Computed values

We ran hybrid DFT (HSE06) on Cu3AgZn in C2/c and found that its density of states within about 0.2 eV of the Fermi energy is 0.227 states/eV per atom.
We ran DFT (PBEsol) on PbCdSeTe in P-4m2 (remark: doubtful) and found that its orientationally averaged electronic relative permittivity εr,∞ is 8.888 and its static refractive index n(0) averaged over directions is 2.981.